crystal & system & method & remark & result \\
\hline
S on the N site at the 180° domain boundary on the (11-20) plane in wurtzite AlN & armchair IDB, q = +1, 107 Å² of boundary per defect & LDA on r2SCAN+rVV10 geometries & not checked against measurements; uncorrected for its images' field, which can attract the wall & binding energy to the wall (positive if they attract) 0.037 eV; size of its energy difference between the two domains 0.000 eV \\
N in place of O at the head-to-tail 90° domain wall on (011) in polar orthorhombic (Pca21) HfO2 & a twin that exchanges b and c, by the operation (a,c,b), charge -1, defect at (0.25, 0.75, 0.25) of the non-polar parent's cell, O site 3-fold in one domain and 4-fold in the other, one defect per 74 Å² of wall & r2SCAN on r2SCAN+rVV10 geometries & not checked against measurements; the periodic cell distorts the wall's potential step; the wall slides freely from some places; a deeper place may be missing; uncorrected for its images' field, which can attract the wall & binding energy to the wall (positive if they attract) 0.059 eV \\
Si on the Ga site at the 180° domain boundary on the (10-10) plane in wurtzite GaN & IDB*-type inversion domain wall (zigzag), defect in the +1 charge state, areal defect density 1/99 Å⁻² & PBEsol on r2SCAN+rVV10 geometries & not checked against measurements; uncorrected for its images' field, which can attract the wall & binding energy to the wall (positive if they attract) 0.175 eV; size of its energy difference between the two domains 0.000 eV \\
Zr-for-Hf substitution at the (010)-plane 180° ferroelectric domain wall in o-phase (Pca2_1) Hf0.5Zr0.5O2 & X2^- mode changes sign across the DW, polar layers unshifted (locally Pbca), [001] layered cation ordering, q = 0, site (0, 0, 0) in the nonpolar reference cell, 1 defect/53 Å² of DW & LDA on r2SCAN+rVV10 geometries & not checked against measurements & binding energy to the wall (positive if they attract) 0.000 eV; size of its energy difference between the two domains 0.001 eV \\
missing N atom at the 180° domain boundary on (21-30) in wurtzite-phase AlN & IDB* with kinks every 2½ cells, wall stepping by motion of these kinks, +4% biaxial strain perpendicular to the polar axis, charge state +1, one defect per 83 Å² of wall area & r2SCAN on r2SCAN+rVV10 geometries & not checked against measurements; uncorrected for its images' field, which can attract the wall & binding energy to the wall (positive if they attract) 0.157 eV; size of its energy difference between the two domains 0.000 eV \\
Si-for-Hf substitution at the (010)-plane 180° ferroelectric domain wall in o-phase (Pca2_1) HfO2 & unflipped tetragonal distortion, zero polar-layer shift across the wall, q = 0, defect at x = 0, y = 0, z = 0 of the nonpolar parent cell, areal density 1/(53 Å²) on the wall & LDA on r2SCAN+rVV10 geometries & not checked against measurements; the wall slides freely from some places; the wall is held partway through a step, so it depends on the defects' spacing & binding energy to the wall (positive if they attract) 0.857 eV \\
N-for-O substitution at the (010)-plane 180° ferroelectric domain wall in o-phase (Pca2_1) Hf0.5Zr0.5O2 & cation layers stacked alternately along c, same tetragonal pattern and aligned polar layers across the wall, defect (q = -1) at nonpolar parent site (0.25, 0.75, 0.25), O site of coordination number 3, one defect for every 53 Å² of wall & LDA on r2SCAN+rVV10 geometries & not checked against measurements; the wall slides freely from some places; the wall is held partway through a step, so it depends on the defects' spacing; uncorrected for its images' field, which can attract the wall & binding energy to the wall (positive if they attract) 0.375 eV \\
V-for-Nb substitution at a (11-20)-plane 180° domain wall in the R3c phase of LiNbO3 & Y wall, defect charged 0, at (0.5, 0.5, 0.5) of the rhombohedral cell of the unpolarized parent, 82 Å² of wall for each defect & HSE06 on r2SCAN+rVV10 geometries & not checked against measurements & binding energy to the wall (positive if they attract) 0.009 eV; size of its energy difference between the two domains 0.000 eV \\
Lu on the Al site at the 180° domain boundary on the (10-10) plane in wurtzite AlN & IDB*-type inversion domain wall (zigzag), defect in the 0 charge state, areal defect density 1/93 Å⁻² & r2SCAN+rVV10 & not checked against measurements & binding energy to the wall (positive if they attract) 0.027 eV; size of its energy difference between the two domains 0.000 eV \\
Mg on the Ga site at the 180° domain boundary on the (10-10) plane in wurtzite GaN & IDB*-type inversion domain wall (zigzag), defect in the -1 charge state, areal defect density 1/99 Å⁻² & r2SCAN+rVV10 & not checked against measurements; uncorrected for its images' field, which can attract the wall & binding energy to the wall (positive if they attract) 0.101 eV; size of its energy difference between the two domains 0.000 eV \\
substitutional Y on the Zr site with a paired O vacancy at the 180° domain boundary on the (100) plane in polar Pca2₁ ZrO2 & with the tetragonal pattern reversed and the polar layers in register, charge +1, defect at (0, 0, 0) and (0.25, -0.25, 0.25) of the non-polar parent's cell, 3-fold O site, one defect per 51 Å² of wall & r2SCAN+rVV10 & not checked against measurements; the defect changes its form as the wall passes; a layer can be half reversed, so the wall's places are only nominal; the wall slides freely from some places; the wall is held partway through a step, so it depends on the defects' spacing; uncorrected for its images' field, which can attract the wall & binding energy to the wall (positive if they attract) 1.254 eV \\
Y on the Ga site at the 180° domain boundary on the (21-30) plane in wurtzite GaN & IDB*-type boundary kinked every 2½ cells, advancing by displacement of its kinks, defect in the 0 charge state, 87 Å² of wall per defect & r2SCAN+rVV10 & not checked against measurements & binding energy to the wall (positive if they attract) 0.166 eV; size of its energy difference between the two domains 0.000 eV \\
Yb on the Al site at the 180° domain boundary on the (11-20) plane in wurtzite AlN & armchair IDB, q = 0, 107 Å² of boundary per defect & r2SCAN+rVV10 & not checked against measurements & binding energy to the wall (positive if they attract) 0.028 eV; size of its energy difference between the two domains 0.000 eV \\
Y-for-Hf substitution at the (100)-plane 180° ferroelectric domain wall in o-phase (Pca2_1) Hf0.5Zr0.5O2 & with the tetragonal pattern reversed and the polar layers in register, cations ordered in planes that alternate along c, charge -1, defect at (0, 0, 0) of the non-polar parent's cell, one defect per 51 Å² of wall & r2SCAN+rVV10 & not checked against measurements; uncorrected for its images' field, which can attract the wall & binding energy to the wall (positive if they attract) 0.113 eV; size of its energy difference between the two domains 0.004 eV \\
O–H⁺ bonded proton at the (010)-plane 180° domain wall in Pca2₁ orthorhombic HfO2 & Pbca-like wall, tetragonal distortion reversed, polar layers in registry, charge state +1, defect at (0.25, 0.75, 0.25) in the nonpolar parent cell, 3-fold coordinated O site, one defect per 53 Å² of wall area & LDA on r2SCAN+rVV10 geometries & not checked against measurements; uncorrected for its images' field, which can attract the wall & binding energy to the wall (positive if they attract) 0.011 eV; size of its energy difference between the two domains 0.001 eV \\
La in place of Hf at the head-to-tail 90° domain wall on (011) in polar orthorhombic (Pca21) HfO2 & a twin that exchanges b and c, by the operation (a,c,b), charge -1, defect at (0, 0, 0) of the non-polar parent's cell, one defect per 74 Å² of wall & r2SCAN on r2SCAN+rVV10 geometries & not checked against measurements; the periodic cell distorts the wall's potential step; the wall slides freely from some places; the wall is held partway through a step, so it depends on the defects' spacing; uncorrected for its images' field, which can attract the wall & binding energy to the wall (positive if they attract) 0.158 eV \\
Lu on the Ga site at the 180° domain boundary on the (21-30) plane in wurtzite GaN & IDB*-type boundary kinked every 2½ cells, advancing by displacement of its kinks, defect in the 0 charge state, 87 Å² of wall per defect & PBEsol on r2SCAN+rVV10 geometries & not checked against measurements & binding energy to the wall (positive if they attract) 0.098 eV; size of its energy difference between the two domains 0.000 eV \\
P on the N site at the 180° domain boundary on the (10-10) plane in wurtzite GaN & IDB*-type inversion domain wall (zigzag), defect in the 0 charge state, areal defect density 1/99 Å⁻² & LDA on r2SCAN+rVV10 geometries & not checked against measurements & binding energy to the wall (positive if they attract) 0.016 eV; size of its energy difference between the two domains 0.000 eV \\
Sr-for-Hf substitution at the (010)-plane 180° ferroelectric domain wall in o-phase (Pca2_1) HfO2 & unflipped tetragonal distortion, zero polar-layer shift across the wall, q = -2, defect at x = 0, y = 0, z = 0 of the nonpolar parent cell, areal density 1/(53 Å²) on the wall & PBEsol on r2SCAN+rVV10 geometries & not checked against measurements; the wall slides freely from some places; uncorrected for its images' field, which can attract the wall & binding energy to the wall (positive if they attract) 0.206 eV \\
substitutional Y on the Hf site with a paired O vacancy at the 180° domain boundary on the (100) plane in polar Pca2₁ HfO2 & DW with no tetragonal-mode reversal or polar-layer shift, charge state +1, complex at (0.5, 0, 0.5) and (0.25, -0.25, 0.25) of the nonpolar parent, 3-coordinate O site, 51 Å² of DW per complex & LDA on r2SCAN+rVV10 geometries & not checked against measurements; the wall slides freely from some places; the fixed cell favours places midway through a step; uncorrected for its images' field, which can attract the wall & binding energy to the wall (positive if they attract) 0.563 eV \\
Mg in place of Al paired with Hf in place of Al at the 180° domain wall on (21-30) in wurtzite AlN & an IDB* with a kink every 2½ cells, whose step moves those kinks, charge 0, defect at (0.333, 0.667, 0) and (-0.333, 0.333, -0.5) of the non-polar parent's cell, one defect per 82 Å² of wall & HSE06 on r2SCAN+rVV10 geometries & not checked against measurements & binding energy to the wall (positive if they attract) 0.050 eV; size of its energy difference between the two domains 0.080 eV \\
In in place of Ga at the 180° domain wall on (10-10) in wurtzite GaN & the zigzag inversion boundary IDB*, charge 0, one defect per 99 Å² of wall & PBEsol on r2SCAN+rVV10 geometries & not checked against measurements & binding energy to the wall (positive if they attract) 0.007 eV; size of its energy difference between the two domains 0.000 eV \\
substitutional Al on the Hf site with a paired O vacancy at the 180° domain boundary on the (010) plane in polar Pca2₁ HfO2 & opposite sign of tetragonal distortion in the two domains, no polar-layer offset, local Pbca structure, defect of charge +1 at fractional coordinates (0, 0, 0) and (0.25, -0.25, -0.25) of the paraelectric parent, 3-coordinated oxygen site, wall area 53 Å² per defect & r2SCAN on r2SCAN+rVV10 geometries & not checked against measurements; uncorrected for its images' field, which can attract the wall & binding energy to the wall (positive if they attract) -0.004 eV; size of its energy difference between the two domains 0.710 eV \\
Sc_Ga + Sc_Ga defect pair at the 180° domain wall parallel to (21-30) in hexagonal wurtzite GaN & IDB*, kink density 1 per 2.5 cells, wall displacement via kink migration, defect charge state q = 0, located at (0.333, 0.667, 0) and (-0.333, 0.333, -0.5) in the non-polar reference (parent) cell, wall coverage one per 87 Å² & r2SCAN on r2SCAN+rVV10 geometries & not checked against measurements & binding energy to the wall (positive if they attract) 0.212 eV; size of its energy difference between the two domains 0.000 eV \\
Hf-for-Zr substitution at the (010)-plane 180° ferroelectric domain wall in o-phase (Pca2_1) ZrO2 & tetragonal mode in antiphase across the wall, in-register polar layers (Pbca-like), 0 charge state, defect position (0, 0, 0) in nonpolar parent cell units, one defect every 54 Å² of wall & r2SCAN+rVV10 & not checked against measurements & binding energy to the wall (positive if they attract) 0.004 eV; size of its energy difference between the two domains 0.001 eV \\
Ga on the Al site at the 180° domain boundary on the (21-30) plane in wurtzite AlN & IDB*-type boundary kinked every 2½ cells, advancing by displacement of its kinks, defect in the 0 charge state, 123 Å² of wall per defect & PBEsol on r2SCAN+rVV10 geometries & not checked against measurements & binding energy to the wall (positive if they attract) 0.001 eV; size of its energy difference between the two domains 0.000 eV \\
Ca on the Al site at the 180° domain boundary on the (10-10) plane in wurtzite AlN & IDB*-type inversion domain wall (zigzag), defect in the -1 charge state, areal defect density 1/185 Å⁻² & HSE06 on r2SCAN+rVV10 geometries & not checked against measurements; uncorrected for its images' field, which can attract the wall & binding energy to the wall (positive if they attract) 0.148 eV; size of its energy difference between the two domains 0.000 eV \\
vacancy of O at the head-to-tail 90° domain wall on (011) in polar orthorhombic (Pca21) HfO2 & a twin that exchanges b and c, by the operation (a,c,b), charge 0, defect at (0.25, 0.75, 0.75) of the non-polar parent's cell, 3-fold O site, one defect per 74 Å² of wall & LDA on r2SCAN+rVV10 geometries & not checked against measurements; the wall slides freely from some places & binding energy to the wall (positive if they attract) 0.262 eV \\
vacancy of Ba paired with a vacancy of O at the 180° domain wall on (100) in tetragonal BaTiO3 & with a and b clamped to SrTiO3, charge 0, defect at (0, 0, 0) and (-0.5, -0.5, 0) of the non-polar parent's cell, one defect per 65 Å² of wall & HSE06 on r2SCAN+rVV10 geometries & not checked against measurements; the defect partly reverses its neighbours & binding energy to the wall (positive if they attract) 0.059 eV; size of its energy difference between the two domains 0.000 eV \\
Sc substituting for Al paired with an N vacancy at the 180° domain wall on (10-10) in wurtzite AlN & zigzag 180° wall of IDB* type, supercell charge +1, defect coordinates (0.333, 0.667, 0), (-0.333, 0.333, 0) in the cell of the non-polar parent, A = 185 Å² per defect & PBEsol on r2SCAN+rVV10 geometries & not checked against measurements; uncorrected for its images' field, which can attract the wall & binding energy to the wall (positive if they attract) 0.329 eV; size of its energy difference between the two domains 0.000 eV \\
Ge-for-Zr substitution at the (010)-plane 180° ferroelectric domain wall in o-phase (Pca2_1) ZrO2 & tetragonal mode in antiphase across the wall, in-register polar layers (Pbca-like), 0 charge state, defect position (0, 0, 0) in nonpolar parent cell units, one defect every 54 Å² of wall & r2SCAN on r2SCAN+rVV10 geometries & not checked against measurements & binding energy to the wall (positive if they attract) -0.002 eV; size of its energy difference between the two domains 0.000 eV \\
Zn on the Al site at the 180° domain boundary on the (21-30) plane in wurtzite AlN & IDB*-type boundary kinked every 2½ cells, advancing by displacement of its kinks, defect in the -1 charge state, 82 Å² of wall per defect & r2SCAN on r2SCAN+rVV10 geometries & not checked against measurements; uncorrected for its images' field, which can attract the wall & binding energy to the wall (positive if they attract) 0.035 eV; size of its energy difference between the two domains 0.000 eV \\